formula, functional, remark, "standard deviation over sites of the reaction energy per H for filling the vacancy from H₂ gas, charge state 0 empty and +1 filled, Fermi level at the CBM [eV]", "standard deviation over sites of the reaction energy per H for filling the vacancy from H₂ gas, charge state +2 empty and +1 filled, Fermi level at the CBM [eV]"
"O vacancy with one H inside, in amorphous InSnO (cation ratio In:Sn = 1:1)", r2SCAN meta-GGA, a learned potential made the glass; not checked against measurements, 0.27, 0.40